Computed values

Calculations on monoclinic AsNb3P2 (space group C2, monoclinic) (under biaxial strain of +2.4% in the (100) plane, other dimensions fixed) with PET-OMAD-S (machine-learned potential) yield an energy relative to the unstrained cell of 21.41 meV/atom and a mean in-plane stress, positive in tension of 8.380 GPa.
Calculations on SnGe (space group Imm2) (+1% biaxial strain in the (010) plane) with PET-OMAD-S (machine-learned potential) yield an energy relative to the unstrained cell of 1.517 meV/atom and a mean in-plane stress, positive in tension of 0.856 GPa.
Calculations on monoclinic Co3Ni2Si10 (space group C2/m, monoclinic) (+4.5% shear, axes [100] and [010]) with MACE-MPA-0 (machine-learned potential) yield an energy relative to the unstrained cell of 4.111 meV/atom and a shear stress of 2.239 GPa.
With PBE, we obtain for rhombohedral As7GaIn6 (space group R3m, rhombohedral) (biaxially strained by +0.5% in the (0001) plane) an energy relative to the unstrained cell of 0.441 meV/atom and a mean in-plane stress, positive in tension of 0.513 GPa.
Calculations on monoclinic Al2Ga3InSb6 (space group Cm, monoclinic) (-2.4% strain along [010], no Poisson relaxation) with PBEsol yield an energy relative to the unstrained cell of 5.330 meV/atom and a uniaxial stress, positive in tension of -2.369 GPa.
Calculations on tetragonal Bi3Eu (space group P4/mmm, tetragonal) (biaxially strained by +0.75% in the (001) plane) with PBEsol (remark: doubtful: the k-mesh, or the interpolation on it, may be too coarse) yield an energy relative to the unstrained cell of 0.454 meV/atom and a mean in-plane stress, positive in tension of 0.254 GPa.
With PET-OMat-S (machine-learned potential), we obtain for tetragonal Cu6NiPt (space group P4/mmm, tetragonal) (biaxially strained by +4.5% in the (001) plane) an energy relative to the unstrained cell of 13.43 meV/atom and a mean in-plane stress, positive in tension of 3.262 GPa.
With PET-OMat-S (machine-learned potential), we obtain for monoclinic O5SnW (space group Cc, monoclinic) (-3% uniaxial strain parallel to [010]) an energy relative to the unstrained cell of 3.700 meV/atom and a uniaxial stress, positive in tension of -3.252 GPa.
Calculations on monoclinic GeO6SiTi (space group P2, monoclinic) (biaxially strained by -1% in the (001) plane) with r2SCAN yield an energy relative to the unstrained cell of 1.593 meV/atom and a mean in-plane stress, positive in tension of -1.343 GPa.
Calculations on monoclinic GeNi3PtSi3 (space group Pm, monoclinic) (biaxially strained by +2% in the (001) plane) with MACE-MPA-0 (machine-learned potential) yield an energy relative to the unstrained cell of 6.930 meV/atom and a mean in-plane stress, positive in tension of 4.038 GPa.
Calculations on cubic As4GaIn3 (space group P-43m, cubic) (+1.6% uniaxial strain parallel to [111]) with PBE yield an energy relative to the unstrained cell of 1.673 meV/atom.
Calculations on fluorite-type Al2Pt (biaxially strained by +2% in the (001) plane) with MEAM (force field) yield an energy relative to the unstrained cell of -3.971 meV/atom and a mean in-plane stress, positive in tension of -0.597 GPa.
With PBE+D3(BJ), we obtain for trigonal S5Se3Sn4 (space group P3m1, trigonal) (biaxially strained by +1.6% in the (0001) plane) an energy relative to the unstrained cell of 4.803 meV/atom and a mean in-plane stress, positive in tension of 2.013 GPa.
With MACE-MPA-0 (machine-learned potential), we obtain for orthorhombic Ag3Cu3Sn2 (space group Pmm2, orthorhombic) (under biaxial strain of -1.5% in the (001) plane, other dimensions fixed) an energy relative to the unstrained cell of 4.557 meV/atom and a mean in-plane stress, positive in tension of -2.996 GPa.
Calculations on anti-Ruddlesden-Popper Ca4Sb2O (space group I4/mmm) (-1% biaxial strain in the (001) plane) with PET-OMat-S (machine-learned potential) yield an energy relative to the unstrained cell of 1.701 meV/atom and a mean in-plane stress, positive in tension of -1.060 GPa.
Calculations on orthorhombic CCsNS (space group Pnma, orthorhombic) (+3.6% shear, axes [010] and [001]) with PET-OMAD-S+D3(BJ) (machine-learned potential) yield an energy relative to the unstrained cell of 0.114 meV/atom and a shear stress of 0.048 GPa.